Calculations on the (010) surface of CrMoAs2 (space group Pmc21) (6.2 Å film) with r2SCAN+rVV10 yield a work function φ of 3.43 eV. Calculations on the (110) surface of Sc2IrAl (space group P4/mmm) (4.7 Å film) with r2SCAN meta-GGA yield a work function φ of 3.79 eV.